## amorphous HfO2 with 6.7 OH per 100 Å² of surface, reaction O-H* + Hf(NMe2)4 → O-Hf(NMe2)3* + HNMe2 (Hf(NMe2)4 = tetrakis(dimethylamido)hafnium) at a full inhibitor layer of butanoic acid (bound by nPrCOOH + OH* → C4H7O2* + H2O; 5.0 per nm²), less one molecule per cell,, 1.19 nm² cell, gas at 10 Pa
transition-state theory on r2SCAN+rVV10 results
remark: not checked against measurements; a surface atom is drawn up, over an unknown barrier; an unconfirmed saddle; one patch of a glass that a learned potential made; the top may be a constrained point on the way into the layer; with estimated vibrations
Arrhenius activation energy of the reaction from the adsorbed state at 250 °C: 1.21 eV
log10 of the forward prefactor in s⁻¹ at 250 °C, with the adsorbed state as the initial state: 9.2
log10 of the rate constant from the adsorbed state in s⁻¹ at 250 °C: -2.4
log10(k_−1/s⁻¹) for the reverse step at 250 °C: 5.0
log10 of the reaction probability at 250 °C: -14.3

## bare TiN(100) slab, reaction C5H9O2* + H2 → tBuCOOH + H* at a full inhibitor layer of pivalic acid (bound by tBuCOOH → C5H9O2* + ½ H2; 3.9 per nm²), 1.78 nm² cell, gas at 10 Pa
transition-state theory on r2SCAN+rVV10 results
remark: this method missed its lab check on layers' densities and losses; a higher saddle may lie on the way; the reference surface relaxed to a lower form
Arrhenius activation energy of the reaction from the adsorbed state at 250 °C: 1.93 eV
log10 of the forward prefactor in s⁻¹ at 250 °C, with the adsorbed state as the initial state: 11.9
log10 of the rate constant from the adsorbed state in s⁻¹ at 250 °C: -6.7
log10(k_−1/s⁻¹) for the reverse step at 250 °C: 12.7
log10 of the reaction probability at 250 °C: -19.8

## clean Cu(111), reaction [C4H9S]* + Ru(EtCp)(NC4H4) → EtCp* + [C4H9S]Ru(NC4H4) (Ru(EtCp)(NC4H4) = (ethylcyclopentadienyl)(pyrrolyl)ruthenium) at a full inhibitor layer of butanethiol (bound by BuSH → C4H9S* + ½ H2; 6.1 per nm²), less one molecule per cell,, 1.48 nm² cell, gas at 10 Pa
transition-state theory on optB88-vdW//r2SCAN+rVV10 results
remark: not checked against measurements; an inhibitor lifts off the surface, over an unknown barrier; an unconfirmed saddle; includes a rearrangement of the surface; the top may be a constrained point on the way into the layer; with estimated vibrations
Arrhenius activation energy of the reaction from the adsorbed state at 250 °C: 2.35 eV
log10 of the rate constant from the adsorbed state in s⁻¹ at 250 °C: -9.0
log10 of the reaction probability at 250 °C: -25.3

## bare Si-Co-Si-terminated CoSi2(111) surface, reaction Mo(CO)6 → Mo(CO)5* + CO*, 1.10 nm² cell, gas at 10 Pa
transition-state theory on optB88-vdW//r2SCAN+rVV10 results
remark: r2SCAN+rVV10 missed its lab check on sticking probabilities; a higher saddle may lie on the way; a lower, reacted state exists; includes a rearrangement of the surface; other bonds change too; the adsorbed molecule has a nearly broken bond
Arrhenius activation energy of the reaction from the adsorbed state at 250 °C: 0.19 eV
log10 of the rate constant from the adsorbed state in s⁻¹ at 250 °C: 11.0
log10(forward TOF / s⁻¹) at 250 °C, without the back reaction: -3.4

## clean Mo(110), reaction Mo(CO)6 → Mo(CO)5* + CO* at a full inhibitor layer of N,N-dimethylaniline (bound by PhNMe2 → C8H10N* + ½ H2; 2.0 per nm²), less one molecule per cell,, 1.54 nm² cell, gas at 10 Pa
transition-state theory on optB88-vdW//r2SCAN+rVV10 results
remark: not checked against measurements; an unconfirmed saddle; with estimated vibrations
Arrhenius activation energy of the reaction from the adsorbed state at 250 °C: 0.36 eV
log10 of the rate constant from the adsorbed state in s⁻¹ at 250 °C: 9.7
log10(k_−1/s⁻¹) for the reverse step at 250 °C: 7.4
log10(forward TOF / s⁻¹) at 250 °C, without the back reaction: 4.2

## clean Ru(0001), reaction Ru(acac)3 → C15H20O6Ru* + H* (by C-H scission; Ru(acac)3 = tris(acetylacetonato)ruthenium) at a full inhibitor layer of acetic acid (bound by AcOH → C2H3O2* + ½ H2; 7.6 per nm²), 1.57 nm² cell, gas at 10 Pa
transition-state theory on r2SCAN+rVV10 results
remark: not checked against measurements; a higher saddle may lie on the way; the inhibitors move aside, over an unknown barrier; with estimated vibrations
Arrhenius activation energy of the reaction from the adsorbed state at 250 °C: 2.58 eV
log10 of the forward prefactor in s⁻¹ at 250 °C, with the adsorbed state as the initial state: 9.0
log10 of the rate constant from the adsorbed state in s⁻¹ at 250 °C: -15.9
log10 of the reaction probability at 250 °C: -30.6

## AlN(0001), with NH2 on three in four of the top Al atoms and NH3 on the rest, carrying the product of Mo(MeCp)(CO)2(NO) → Mo(MeCp)(CO)(NO)* + CO, reaction Mo(MeCp)(CO)(NO)* + H2 → Mo(MeCp)(CO)(NO)(H2) (which leaves the surface), 1.00 nm² cell, gas at 10 Pa
transition-state theory on rev-vdW-DF2//r2SCAN+rVV10 results
remark: not checked against measurements; the polar slab has an unscreened field
Arrhenius activation energy of the reaction from the adsorbed state at 250 °C: 0.85 eV
log10 of the rate constant from the adsorbed state in s⁻¹ at 250 °C: 3.0
log10(k_−1/s⁻¹) for the reverse step at 250 °C: 5.3
log10 of the reaction probability at 250 °C: -9.4

## clean W(110), reaction AlCl3 → AlCl2* + Cl* at a full inhibitor layer of aniline (bound by aniline → C6H6N* + ½ H2; 2.7 per nm²), less one molecule per cell,, 1.48 nm² cell, gas at 10 Pa
transition-state theory on optB88-vdW//r2SCAN+rVV10 results
remark: not checked against measurements; with estimated vibrations
Arrhenius activation energy of the reaction from the adsorbed state at 250 °C: 0.18 eV
log10 of the rate constant from the adsorbed state in s⁻¹ at 250 °C: 11.4
log10(k_−1/s⁻¹) for the reverse step at 250 °C: 12.1
log10(forward TOF / s⁻¹) at 250 °C, without the back reaction: 4.3

## low-cristobalite SiO2(101) carrying 4.9 surface-bound Cl per nm², reaction Mo(PhEt)2 → Mo(PhEt)* + PhEt (Mo(PhEt)2 = bis(ethylbenzene)molybdenum), 1.63 nm² cell, gas at 10 Pa
transition-state theory on optB88-vdW//r2SCAN+rVV10 results
remark: r2SCAN+rVV10 missed its lab check on sticking probabilities; a higher saddle may lie on the way; a lower path may exist; an upper limit
Arrhenius activation energy of the reaction from the adsorbed state at 250 °C: 2.44 eV
log10 of the rate constant from the adsorbed state in s⁻¹ at 250 °C: -10.0
log10 of the reaction probability at 250 °C: -20.6

## amorphous MoO3 slab with a surface OH density of 4.1 per nm², modeling the native oxide on molybdenum, reaction Ru(cymene)(chd) → Ru(cymene)* + chd (Ru(cymene)(chd) = (1,3-cyclohexadiene)(p-cymene)ruthenium), 1.46 nm² cell, gas at 10 Pa
transition-state theory on rev-vdW-DF2//r2SCAN+rVV10 results
remark: this method missed its lab check on sticking probabilities; a lower path may exist; an upper limit; from a constrained structure, not a true saddle; its electronic state is in doubt; one patch of a glass that a learned potential made; with estimated vibrations
Arrhenius activation energy of the reaction from the adsorbed state at 250 °C: 1.69 eV
log10 of the rate constant from the adsorbed state in s⁻¹ at 250 °C: -3.7
log10 of the reaction probability at 250 °C: -8.8

## amorphous Al2O3 with 7.2 OH per nm², reaction [C6H6N]* + WOCl4 → Cl* + [C6H6N]WOCl3 at a full inhibitor layer of aniline (bound by aniline + OH* → C6H6N* + H2O; 4.5 per nm²), 1.11 nm² cell, gas at 10 Pa
transition-state theory on optB88-vdW//r2SCAN+rVV10 results
remark: not checked against measurements; from a constrained structure, not a true saddle; one patch of a glass that a learned potential made; the constraint may raise the top; the slab has a lower form; with estimated vibrations
Arrhenius activation energy of the reaction from the adsorbed state at 400 °C: 2.39 eV
log10 of the rate constant from the adsorbed state in s⁻¹ at 400 °C: -5.1
log10 of the reaction probability at 400 °C: -17.8

## disordered RuO2 layer on Ru(0001), with 3.8 OH per nm² (a model of ruthenium's native oxide), reaction O-H* + HfCpCl3 → O-HfCl3* + CpH (HfCpCl3 = trichloro(cyclopentadienyl)hafnium), 1.57 nm² cell, gas at 10 Pa
transition-state theory on rev-vdW-DF2//r2SCAN+rVV10 results
remark: this method missed its lab check on sticking probabilities; a structure isn't fully relaxed; includes a change of the surface's moments; its electronic state is in doubt; one patch of a glass that a learned potential made
Arrhenius activation energy of the reaction from the adsorbed state at 250 °C: 0.89 eV
log10 of the rate constant from the adsorbed state in s⁻¹ at 250 °C: 4.9

## bare NiSi(010), in the setting Pnma, whose b is the shortest axis, reaction Ru(dmbd)(CO)3 → Ru(dmbd)(CO)2* + CO* (Ru(dmbd)(CO)3 = tricarbonyl(2,3-dimethylbutadiene)ruthenium), 1.13 nm² cell, gas at 10 Pa
transition-state theory on rev-vdW-DF2//r2SCAN+rVV10 results
remark: this method missed its lab check on sticking probabilities; a lower, reacted state exists; includes a rearrangement of the surface; the slab has a lower form
Arrhenius activation energy of the reaction from the adsorbed state at 250 °C: 0.43 eV
log10 of the rate constant from the adsorbed state in s⁻¹ at 250 °C: 11.2
log10(forward TOF / s⁻¹) at 250 °C, without the back reaction: 4.1

## β-Si3N4(0001) surface terminated with 6.0 Si-H and 6.0 NH groups per nm², reaction Si-H* + RuCp2 → Si-Ru(C5H5)* + CpH (RuCp2 = bis(cyclopentadienyl)ruthenium), 1.50 nm² cell, gas at 10 Pa
transition-state theory on optB88-vdW//r2SCAN+rVV10 results
remark: r2SCAN+rVV10 missed its lab check on sticking probabilities; a lower path may exist
Arrhenius activation energy of the reaction from the adsorbed state at 250 °C: 2.42 eV
log10 of the rate constant from the adsorbed state in s⁻¹ at 250 °C: -10.7
log10(k_−1/s⁻¹) for the reverse step at 250 °C: 8.2
log10 of the reaction probability at 250 °C: -21.4

## amorphous Ta2O5 with 4.7 OH per nm², carrying the product of O-H* + Mo(C6H6)2 → O-Mo(C6H6)(C6H6·H)*, reaction Mo(C6H6)(C6H6·H)* + H2 → Mo(C6H6·H)(H2)* + C6H6 (with the co-reactant's H-H bond parted), 1.27 nm² cell, gas at 10 Pa
transition-state theory on rev-vdW-DF2//r2SCAN+rVV10 results
remark: not checked against measurements; a lower path may exist; from a constrained structure, not a true saddle; one patch of a glass that a learned potential made; the slab has a lower form; with estimated vibrations
Arrhenius activation energy of the reaction from the adsorbed state at 250 °C: 1.08 eV
log10 of the rate constant from the adsorbed state in s⁻¹ at 250 °C: 1.1
log10 of the reaction probability at 250 °C: -11.6

## bare Co(0001), reaction MoO2Cl2 → MoOCl2* + O* at a full inhibitor layer of butylphosphonic acid (bound by BuPO3H2 → PC4H10O3* + ½ H2; 5.4 per nm²), 1.47 nm² cell, gas at 10 Pa
transition-state theory on r2SCAN+rVV10 results
remark: not checked against measurements; a higher saddle may lie on the way; an unconfirmed saddle; the inhibitors move aside, over an unknown barrier; the top may be a constrained point on the way into the layer; with estimated vibrations
Arrhenius activation energy of the reaction from the adsorbed state at 400 °C: 2.73 eV
log10 of the forward prefactor in s⁻¹ at 400 °C, with the adsorbed state as the initial state: 12.4
log10 of the rate constant from the adsorbed state in s⁻¹ at 400 °C: -8.0
log10(k_−1/s⁻¹) for the reverse step at 400 °C: 0.1
log10(forward TOF / s⁻¹) at 400 °C, without the back reaction: -18.3

## Si(100)-(2×1), with one H on each dimer atom, carrying the product of Mo(PhEt)2 → Mo(PhEt)* + PhEt (with further changes of bonds), reaction MoH2(PhEt)* + H2 → MoH3(PhEt·H)*, 1.18 nm² cell, gas at 10 Pa
transition-state theory on optB88-vdW//r2SCAN+rVV10 results
remark: not checked against measurements; a lower path may exist; the precursor's own reaction is doubtful
Arrhenius activation energy of the reaction from the adsorbed state at 250 °C: 1.61 eV
log10 of the rate constant from the adsorbed state in s⁻¹ at 250 °C: -5.0
log10(k_−1/s⁻¹) for the reverse step at 250 °C: 3.3
log10(forward TOF / s⁻¹) at 250 °C, without the back reaction: -13.0